Calculated properties

formula, theory, Schottky barrier pinning factor (S)
(110) GaP substrate covered with 1 atomic planes of MgS followed by Ti, PBEsol line-up and work functions (HSE06 valence edge cancels), 0.35
(110) InP substrate covered with 2 atomic planes of MgS followed by Au, PBEsol line-up and work functions (HSE06 valence edge cancels), 0.43